Simulation summary

crystal; space group; system; method; theoretical smallest direct gap [eV]; measured
ordered Hf₀.₅Zr₀.₅O₂; #7; under uniaxial strain of +2.4% in the [010] direction; SCAN; 4.717; -
calcium hafnium molybdenum oxide CaHfMoO₆; #149; -; HSE06@PBE; 4.676; -
ordered K₀.₅Li₀.₅TaO₃; #146; under uniaxial strain of +3% in the [0001] direction; HSE06@PBE; 4.650; -
ordered Cd₀.₅Mg₀.₅S₀.₅Se₀.₅; #156; -; LDA; 1.488; -
Al2InN3; Immm; on the lattice of Sc2InN3; PBE; 1.305; -
In2GaAlO6; P-6m2; -2.25% biaxial strain in the (0001) plane; PBEsol; 2.046; -
InAlN2; Cm; -; PBE; 1.112; Al0.5In0.5N (alloy, wurtzite, P63mc): optical gap 2.56 eV (film, sputtered on sapphire, degenerate n-type 10^20-10^21 cm-3, Burstein-Moss shifted)
Si₆GeC₅; #157; (0001) biaxial strain, ε = -2%; PBE; 1.261; -
Sc₂Ge₂Te₅; #164; -; HSE06; 1.059; -
ZnWO4; F-43m; -; PBEsol; 5.080; -
Ga₆P₅As; #115; under uniaxial strain of -1% in the [100] direction; HSE06@PBE; 2.110; -
CaSnCl4; P4/nmm; at 2 GPa; HSE06@PBE; 4.169; -
NaSnP; P63mc; +3% biaxial strain in the (10-10) plane; r2SCAN; 1.382; -
ordered Sn₀.₂₅Ge₀.₂₅Si₀.₅O₂; #143; -; r2SCAN; 4.186; -
PbSnAs2; R3m; -; HSE06; 0.922; -
GeSiS4; I-4; +1.2% uniaxial strain along [110]; WC; 2.241; -
In2PAs; P-4m2; -; GW (G0W0 from PBE); 0.636; -
SiCN2H5BrCl2; Pmm2; at 1 GPa; HSE06@PBE; 1.671; -
silver copper oxide AgCu₃O₂; #166; -; r2SCAN; 0.992; -
indium gallium aluminum nitride InGaAlN₃; #8; (001) biaxial strain, ε = -1.5%; WC; 1.395; -
ordered Mg₀.₃₇₅Zn₀.₆₂₅O; #5; -; HSE06@PBE; 3.407; -
CuAu-ordered GaP₀.₅As₀.₅; -; lattice parameters set to Al₂PAs values; GW (G0W0 from PBE); 1.775; GaP0.5As0.5 (alloy, F-43m): smallest direct gap 2.04 eV (polycrystal, 1e+17 carriers per cm³, 300 K, electroreflectance)
MgZn4Se3Te2; R3m; on the lattice of MgCd4Se3Te2; PW91; 0.228; -
WMo2S6; Cm; -; GW (G0W0 from PBE); 1.670; -